Crystal & Symmetry & Method & Result \\
\hline
tetragonal B$_{4}$P$_{2}$AsSb & P$\bar{4}$m2, #115 & PBEsol & C13 74.05 GPa; C33 282.1 GPa; C44 143.2 GPa; Poisson's ratio (Voigt–Reuss–Hill average) 0.160; calculated Vickers hardness (empirical relation) 19.03 GPa; aggregate compressional wave velocity V$_{P}$ 8.181 km/s \\
anti-Ruddlesden-Popper Sr$_{4}$Sb$_{2}$O & I4/mmm, #139 & PBEsol & C13 24.07 GPa; C33 79.50 GPa; C44 25.12 GPa; Poisson's ratio (Voigt–Reuss–Hill average) 0.230; aggregate compressional wave velocity V$_{P}$ 4.175 km/s; transverse sound velocity v$_{t}$ of the polycrystalline aggregate 2.474 km/s \\